Computed values

Crystal  Case  Functional  Remark  ¹⁷O QCC (C_Q) [MHz]
amorphous InGaZnO<sub>4</sub> generated with a cooling rate of 270 K/ps  O atom (bonded to 2 In and 1 Zn; 2.89 Å from the defect) at an O vacancy holding two H (charge 0; as two H on metals; the missing O was bonded to 2 In and 2 Ga; nearest metals Ga at 1.8 Å, In at 2.1 Å, Ga at 2.4 Å, In at 2.5 Å and In at 3.6 Å)  LAK on r²SCAN geometries  such values missed their lab check; a learned potential made the glass  5.40